Simulation summary

| Crystal | Space group | System | Functional | Result |
|---|---|---|---|---|
| Al2GaB2P5 | Cm | +3% uniaxial strain along [010] | PET-OMAD-S (machine-learned potential) | E(ε) − E(0) 6.815 meV per atom; axial stress under uniaxial loading (tensile positive) 4.392 GPa |
| PbNb2O6 | C2/m | - | r²SCAN | theoretical band gap E_g 2.89 eV |